Calculated properties

Task: estimate the SevenNet-0 (machine-learned potential) result for trigonal TiSiC₂ [P3m1] (remark: without LO-TO splitting).
Answer: highest phonon wavenumber at q = 0 (without LO–TO splitting) 748 cm-1

Q: What does PBEsol give for rhombohedral Cr₂Se₃?
A: The total magnetic moment per atom is 1.20 Bohr magnetons per atom.

Task: estimate the PBE result for monoclinic RuCoB₂ [P2₁/m].
Answer: average DOS within approximately ±0.2 eV of the Fermi level 0.859 states/eV per atom

Task: estimate the PBEsol result for monoclinic HfW₂VSi₄ [Pm].
Answer: cell volume per atom 14.4 Å3/atom

Task: estimate the PBE result for rhombohedral CSi₃ [R3m].
Answer: ΔHf 0.28 eV atom⁻¹

Q: What does SevenNet-0 (machine-learned potential) give for trigonal InGaAlAs₃ [P3m1] (uniaxial strain ε = -0.75% along [11-20])?
A: The cell volume per atom is 25.5 Å3/atom.

Task: estimate the PBEsol result for trigonal Cu₃Se₂Te [P3m1] (biaxial ε∥ = +3%, (0001) plane).
Answer: lattice parameter along the a axis 4.079 Å, cell length c 17.61 Å, density 6.232 g/cm3, mean NN distance 2.453 Å, shortest bond length from Te to its first coordination sphere 2.525 Å and largest Te–ligand distance in the first coordination shell 2.627 Å

Task: estimate the PBE result for orthorhombic Ni₂Ge.
Answer: average DOS within approximately ±0.4 eV of the Fermi level 0.465 states/eV per atom